First-principles data

Calculations on the reaction hfac* → CHC(CF3)O* + CF3CO* on Rh(100) (hfac: hexafluoroacetylacetonate) with rev-vdW-DF2 (remark: not checked against measurements) yield a reaction energy (each species adsorbed separately) of -0.51 eV.
With RPBE//r2SCAN+rVV10, we obtain for the reaction GeCl3* + H* → GeCl2* + HCl(g) (elimination from an adsorbed fragment; the group's Cl leaves with the other site's H) at two bonded surface atoms (Ge-GeCl3 and Ge-H) on H-terminated Ge(110) except at the reaction site (1.36 nm² cell) (remark: not checked against measurements) a reaction energy (to the separated products) of 1.38 eV, a reaction energy (to the adsorbed products, before desorption) of 1.45 eV and a desorption energy of the gaseous product of -0.07 eV.
Calculations on the reaction Al(CH3)3F* → Al(CH3)3* + F* on Al/Ru-terminated RuAl(110) with r2SCAN+rVV10//rev-vdW-DF2 (remark: this method puts whole depositions too far uphill; a bond is so stretched that an adsorbate may be little more than its pieces; the slab's lower magnetic state isn't used) yield a reaction energy (each species adsorbed separately) of -0.14 eV.
Calculations on the surface reaction CH3OH_ads → CH2OH_ads + H_ads on Mo(110) with 7.1 × 10¹⁴ cm⁻² of preadsorbed CO (1.12 nm² cell) with r2SCAN+rVV10//rev-vdW-DF2 (remark: not checked against measurements) yield a reaction energy (each species adsorbed separately) of -0.15 eV.
Calculations on the reaction H2O* → OH* + H* on Ir(211) precovered with 14.6 F per nm² (1.09 nm² cell) with r2SCAN+rVV10//rev-vdW-DF2 (remark: not checked against measurements; the layer rearranges into a lower form than its reference; the layer rearranges into a higher form than its reference, and a lower one may exist; the layer has a lower arrangement that the search missed) yield a reaction energy (each species adsorbed separately) of 1.36 eV.
With rev-vdW-DF2, we obtain for splitting of chemisorbed AlClI3 into adsorbed AlI3 and a chlorine adatom on Al-terminated NiAl(100) (remark: this method puts whole depositions too far uphill; an adsorbate has partly split) a reaction energy (each species adsorbed separately) of 0.06 eV.
Calculations on the reaction Co(EtCp)2* + O* → Co(cyclo[C(CHCH3)CHCHCHCH])(EtCp)* + OH* on Co(0001) with optB88-vdW//rev-vdW-DF2 (remark: this method puts whole depositions too far uphill; an adsorbate's ring lies on the surface, and has nearly left its metal) yield a reaction energy (each species adsorbed separately) of -0.38 eV.
Calculations on splitting of chemisorbed CH3N(CH3)CH2CH2N into adsorbed CH3N(CH2)CH2CH2N and a hydrogen adatom on Al-terminated Ni2Al3(10-11) with RPBE//rev-vdW-DF2 (remark: not checked against measurements) yield a reaction energy (each species adsorbed separately) of -0.48 eV.
With rev-vdW-DF2, we obtain for the reaction vtms* → Si(CH3)3* + CH2CH* on Al/Cu-terminated θ-CuAl2(101) (vtms: vinyltrimethylsilane, SiC5H12) (remark: not checked against measurements) a reaction energy (each species adsorbed separately) of 0.06 eV.
With HSE06-D3(BJ)//r2SCAN+rVV10, we obtain for the etch step (*Si)GeH3 + *Ge-H → *Si + *Ge + GeH4(g) (GeH4 leaving, with a neighbour's H; once the site has reacted with 2 H2) on (100) surface of Si0.5Ge0.5 in the 2×1 reconstruction with one H at each end of every dimer (at the Ge that starts bonded to H at 1.53, H at 1.53, H at 1.54 and Si at 2.40 Å, whose 2.40 Å bond breaks, 1.22 nm² cell) (remark: not checked against measurements; may include the relief of strain in an etched pit; one random arrangement of the alloy) a reaction energy (to the adsorbed products, before desorption) of 1.26 eV.